{"formula": "Hf₂S", "sg": "P6₃/mmc, hexagonal", "case": "lanthanum-on-hafnium substitution, 1 of 16 replaced", "xc": "vdW-DF-C09", "density of electronic states g(E) within roughly 0.4 eV on either side of the Fermi level [states/eV per atom]": 0.462}